Calculated properties

AgF₂ in P2₁/c, No. 14, (001)-plane biaxial strain: +0.5% by PET-OMat-S (machine-learned potential) -> lowest optical phonon at the zone centre (negative if imaginary) 57.36 cm⁻¹
Pb₃C₂Ge in Imm2, No. 44 by PBEsol -> lowest optical phonon at the zone centre (negative if imaginary) 44.15 cm⁻¹